Crystal; Space group; Method; Average of the 6 shortest interatomic distances from the Ga site [Å]
AuGaS2; C2/m, no. 12; PBE; 2.544
Sc2InGaN4; P2/m, no. 10; PBEsol; 2.209
GaSb3Se3Te3; Cm, no. 8; PBE+D3(BJ); 2.875
Ga2GeSiO7; Cm, no. 8; r2SCAN; 2.089
Sc4GaN5; C2/m, no. 12; PBE; 2.222
YGa5N6; C2/m, no. 12; PBE; 2.187
YSc2GaN4; P2/m, no. 10; PBEsol; 2.269